Calculated properties

1. cubic PtAl$_{2}$ intermetallic in Fm$\bar{3}$m, bound I–vacancy pair, with the vacancy on the Pt site,: RPBE on rescaled r2SCAN geometries (remark: not checked against measurements; the lowest interstitial has a host atom off its site, which may take a high barrier to reach; in the undisturbed crystal it would dissolve less, bind to vacancies much more strongly and perhaps move faster) log10 of the vacancy-to-host-atom ratio at which half of the iodine is trapped at 100 °C -33.4, log10 of the vacancy-to-host-atom ratio at which half of the iodine is trapped at 400 °C -18.4, log10 of the vacancy-to-host-atom ratio at which half of the iodine is trapped at 800 °C -11.4